Simulation summary

We ran rev-vdW-DF2 on an ordered monolayer of the thiol C12H10S (R-SH → RS* + ½ H2, R = biphenyl-4-yl) on clean Al(111) (2-molecule cell, 4.15 molecules/nm²) (remark: this kind of calculation missed its lab check) and found that its monolayer thickness (from the uncoated surface's top atom to the molecules', not counting H) is 9.4 Å.